Computed values

When Ga7N3Sb3As (P1) is calculated with HSE06, the formation enthalpy is -0.08 eV/atom. When IrPTe (P213) is calculated with LDA, the formation enthalpy is -0.52 eV/atom. We ran PET-OMat-S (machine-learned potential) on AgGaSnSe4 (silver gallium tin selenide) (I-4) and found that its formation enthalpy is -0.41 eV/atom. When the Sr-Cu-Pb compound SrCuPb (I41md) is calculated with PBEsol, the formation enthalpy is -0.25 eV/atom. We ran PBEsol on Y2AgGa (Amm2) and found that its formation enthalpy is -0.48 eV/atom. We ran rVV10 on SnSc2Te4 (tin scandium telluride) (R-3m) and found that its formation enthalpy is -0.88 eV/atom. We ran r2SCAN on SiAsN (P213) and found that its formation enthalpy is 0.15 eV/atom. When CaPtAsN (P4/nmm) is calculated with LDA, the formation enthalpy is -0.71 eV/atom. When TaMo7 (I4/mmm) is calculated with PET-OMat-S (machine-learned potential), the formation enthalpy is -0.06 eV/atom. When Zr4RuAlN2 (P-6m2) is calculated with PET-MAD-S 1.6 (machine-learned potential), the formation enthalpy is -1.15 eV/atom. We ran optB88-vdW on ordered Ba0.5Sr0.5TiN2 (I-4) and found that its formation enthalpy is -1.52 eV/atom. When Ca2HgCuP2 (P-6m2) is calculated with vdW-DF2 (remark: doubtful: it relaxed to a cell whose proportions differ from the given one's by over 8%), the formation enthalpy is -0.52 eV/atom. We ran r2SCAN on Rb2AuBr (rubidium gold bromide) (R3m) and found that its formation enthalpy is -1.15 eV/atom. When the La-Hf compound LaHf3 (P-6m2) is calculated with rev-vdW-DF2 (remark: doubtful: it includes the strain energy of another functional's geometry), the formation enthalpy is 0.14 eV/atom. We ran LDA on the Ni-Cu-Al compound Ni2CuAl3 (P-3m1) and found that its formation enthalpy is -0.57 eV/atom. When the Ti-Ta-Nb-Ru compound TiTaNbRu3 (P3m1) is calculated with HSE06, the formation enthalpy is -0.59 eV/atom. We ran PET-OMat-S (machine-learned potential) on ordered CdS0.25Se0.5Te0.25 (P3m1) and found that its formation enthalpy is -0.57 eV/atom. We ran r2SCAN+SOC on D019 AlZr3 and found that its formation enthalpy is -0.31 eV/atom. We ran SOGGA on Nb3B2 (P4/mbm) and found that its formation enthalpy is -0.74 eV/atom. We ran HSE06 on CsAuCaTe2 (cesium gold calcium telluride) (Cmme) and found that its formation enthalpy is -1.14 eV/atom. We ran PET-MAD-S 1.6 (machine-learned potential) on KBaHgBi (F-43m) and found that its formation enthalpy is -0.76 eV/atom. When RaAs2O6 (P-31m) is calculated with r2SCAN+D3(BJ), the formation enthalpy is -1.91 eV/atom. We ran r2SCAN on Mg2BeSe3 (Cc) and found that its formation enthalpy is -1.25 eV/atom. When BaCaOS (P63mc) is calculated with SevenNet-l3i5 (machine-learned potential), the formation enthalpy is -2.33 eV/atom. We ran PBEsol+D3 on ZnSnSeO6 (P312) and found that its formation enthalpy is -0.99 eV/atom. We ran HSE06 on ordered Ti0.5Zr0.5S0.5Se1.5 (P3m1) (remark: doubtful: it includes the strain energy of another functional's geometry) and found that its formation enthalpy is -1.45 eV/atom. When Cs2AcLaSe4 (cesium actinium lanthanum selenide) (P2/m) is calculated with r2SCAN, the formation enthalpy is -2.10 eV/atom. When SrLaI5 (strontium lanthanum iodide) (C2/c) is calculated with PET-OMat-S (machine-learned potential), the formation enthalpy is -1.67 eV/atom. When Ta4GeSi (I422) is calculated with r2SCAN, the formation enthalpy is -0.46 eV/atom. When ordered In0.4Ga0.6P0.4Sb0.6 (R3m) is calculated with r2SCAN+D3(BJ) (remark: doubtful: it includes the strain energy of another functional's geometry), the formation enthalpy is -0.22 eV/atom. When cobalt ditelluride (Pa-3) is calculated with r2SCAN, the formation enthalpy is -0.11 eV/atom. Experimentally, CoTe2 (Pnnm) has a formation enthalpy of -19.5 kcal/mol (measured at 603-723 K, corrected to 298 K with estimated heat capacity change, emf cell). We ran r2SCAN on Zr3WO8 (zirconium tungsten oxide) (P1) and found that its formation enthalpy is -3.18 eV/atom.